Formula & Symmetry & Case & Theory & Remark & Result \\
\hline
Nb$_{3}$Co & Fm-3m & - & DFT-PBEsol & - & density of states within about 0.2 eV of the Fermi energy 0.850 states/eV per atom; mean magnitude of the group velocity on the Fermi surface 3.051 10⁵ m/s; modulus of rigidity (Hill average) 82.27 GPa; Young's modulus (Voigt–Reuss–Hill average) 217.2 GPa; elastic stiffness coefficient c$_{11}$ 337.9 GPa; elastic stiffness coefficient c$_{12}$ 132.7 GPa \\
Cd5SSe3Te & I4mm & - & SOGGA & - & density of states within about 0.2 eV of the Fermi energy 0.208 states/eV per atom \\
Y4AgZn & P4/mmm & - & SCAN+rVV10 & - & density of states within about 0.2 eV of the Fermi energy 1.295 states/eV per atom \\
Ti4ZnCoN2 & Amm2 & - & BEEF-vdW & - & density of states within about 0.2 eV of the Fermi energy 0.609 states/eV per atom \\
TiCuZnIn & F-43m & - & SCAN & doubtful: the average over energy may be far from the value at the Fermi level itself, and can even change the other way & density of states within about 0.2 eV of the Fermi energy 0.520 states/eV per atom \\
Si$_{2}$Te & Cmcm & external pressure of 2 GPa & v2-sregTM & - & density of states within about 0.2 eV of the Fermi energy 0.138 states/eV per atom \\
PtRh$_{3}$ & Cmmm & - & DFT-PBEsol & - & density of states within about 0.2 eV of the Fermi energy 1.466 states/eV per atom; mean magnitude of the group velocity on the Fermi surface 4.158 10⁵ m/s; direction-averaged ω$_{p}$ 8.924 eV; mean ρ$_{0}$ × λ over crystal directions 3.560 10⁻¹⁶ Ω m² \\
HfAs & R3m & - & DFT (r2SCAN) & - & density of states within about 0.2 eV of the Fermi energy 0.194 states/eV per atom; direction-averaged ω$_{p}$ 1.594 eV; in-plane Drude plasma frequency 1.667 eV; Drude plasma frequency for light polarized along c 1.438 eV; mean ρ$_{0}$ × λ over crystal directions 69.22 10⁻¹⁶ Ω m²; basal-plane resistivity scaling figure of merit (ρ$_{0λ}$) 62.15 10⁻¹⁶ Ω m² \\
Pb2GeSn & Pmm2 & at 1.5 GPa & r2SCAN+rVV10+SOC & - & density of states within about 0.2 eV of the Fermi energy 0.153 states/eV per atom \\
Al2TaC3 & P-3m1 & +1% biaxial strain in the (10-10) plane & hybrid DFT (HSE06) & - & density of states within about 0.2 eV of the Fermi energy 0.209 states/eV per atom; E$_{strain}$ 2.783 meV/atom; ⟨σ$_{∥}$⟩ (tension positive) 4.377 GPa \\
Mg$_{2}$Ir$_{2}$Al & Immm & - & hybrid DFT (HSE06) & - & density of states within about 0.2 eV of the Fermi energy 0.246 states/eV per atom \\
Zr2Sn & I4/mmm & on the lattice of Ta2Sn & mBEEF & - & density of states within about 0.2 eV of the Fermi energy 0.684 states/eV per atom; mean magnitude of the group velocity on the Fermi surface 3.673 10⁵ m/s \\
NbCoGa2 & P4/mmm & - & optB86b-vdW+SOC & - & density of states within about 0.2 eV of the Fermi energy 0.531 states/eV per atom; largest local magnetic moment (spin contribution) 0.371 μB; maximum absolute m$_{orb}$ over all atomic sites 0.019 μB \\
Ca$_{2}$PdPt & Fm-3m & - & OFR2 & - & density of states within about 0.2 eV of the Fermi energy 0.240 states/eV per atom \\
ordered Ti$_{0.5}$Zr$_{0.5}$SnBi & P4mm & - & vdW-DF3-opt1 & - & density of states within about 0.2 eV of the Fermi energy 0.540 states/eV per atom \\
CaRuPtSi2 & I-4m2 & - & hybrid DFT (HSE06) & - & density of states within about 0.2 eV of the Fermi energy 0.231 states/eV per atom; modulus of rigidity (Hill average) 93.25 GPa; Young's modulus (Voigt–Reuss–Hill average) 229.0 GPa; elastic stiffness coefficient c$_{11}$ 281.7 GPa; elastic stiffness coefficient c$_{12}$ 106.0 GPa; elastic stiffness coefficient c$_{13}$ 72.65 GPa \\